## SnC2O6 (space group C222)
DFT-PBE results
electron band mass: 0.62 m₀

## W4S7Se (space group P3m1), external pressure of 1 GPa
PBE+D3(BJ) results
electron band mass: 0.52 m₀

## pyrochlore La2Ti2O7 (space group Fd-3m)
DFT-PBEsol results
electron band mass: 0.89 m₀

## WSe3 (space group P21/c)
DFT-PBEsol results
remark: doubtful: the gap is so narrow that the bands may be inverted
electron band mass: 0.32 m₀

## InGa2AlO6 (space group R3), +2.4% biaxial strain in the (0001) plane
DFT-PBEsol results
electron band mass: 0.22 m₀

## CsNC (space group Amm2)
r2SCAN+D4 results
electron band mass: 0.68 m₀

## ZrPCl (space group P-4m2), external pressure of 0.5 GPa
DFT-PBEsol results
electron band mass: 0.20 m₀

## NaAgCl2 (space group P3m1)
DFT (LDA) results
electron band mass: 0.35 m₀